First-principles data

Co5 Ti1 [P4/mmm] / DFT (r2SCAN) / density 8.36 g/cm³ / energy above competing phases 34 meV/atom / cohesive energy 4.82 eV/atom / states at Fermi level 0.71 per eV per atom
AgMnTeO6 [C2] / r2SCAN+U / density 6.00 g/cm³ / energy above competing phases -11 meV/atom
CsRbHf4Zr4N10 [Pmma] / r2SCAN+rVV10 / density 8.70 g/cm³ / energy above competing phases 102 meV/atom / cohesive energy 6.69 eV/atom / states at Fermi level 0.17 per eV per atom
Cu1 Mo1 Ti2 [P4/mmm] / DFT (r2SCAN) / density 7.03 g/cm³ / energy above competing phases 8 meV/atom / cohesive energy 4.85 eV/atom / states at Fermi level 0.91 per eV per atom
Rb2K4Mg3Si3Te6Se6 [C2] / r2SCAN+rVV10 / density 3.51 g/cm³ / energy above competing phases 56 meV/atom / cohesive energy 3.35 eV/atom
MnCo5Pt4 [C2] / DFT (r2SCAN) / density 14.22 g/cm³ / energy above competing phases 78 meV/atom / cohesive energy 5.15 eV/atom / states at Fermi level 0.51 per eV per atom
Ba1 Cu2 S4 Sn1 [C222_1] / DFT (r2SCAN) / density 4.37 g/cm³ / energy above competing phases 31 meV/atom / cohesive energy 4.05 eV/atom [measured: Ba1 Cu2 S4 Sn1 (trigonal, P31): density = 4.532 g/cm³ (directly measured density)]
Hf7 O16 Pd1 [C2/c] / DFT (r2SCAN) / density 9.27 g/cm³ / energy above competing phases 50 meV/atom / cohesive energy 7.25 eV/atom